DFT results

We ran optB88-vdW//rev-vdW-DF2 on the reaction Al(CH2CHCH2)(C2H5)2* → Al(CH2CHCH2)(C2H5)* + C2H5* on Al/Co-terminated CoAl(110) (remark: the same calculation in rev-vdW-DF2 missed its lab check; a bond is so stretched that an adsorbate may be little more than its pieces; close to its periodic image, so may depend on the cell's size; the barrier may be far too high, as the path may not begin at the reactant's lowest pose; the path may not begin at the reactant's pose) and found that its activation barrier from the adsorbed reactant is 0.47 eV.
When the breakup of surface-bound COOH into surface-bound CO2 and H fragments on (021)-oriented, Si-terminated C49 TiSi2 (crystal axes chosen so that a < c < b) is calculated with RPBE//rev-vdW-DF2, the activation barrier from the adsorbed reactant is 0.97 eV.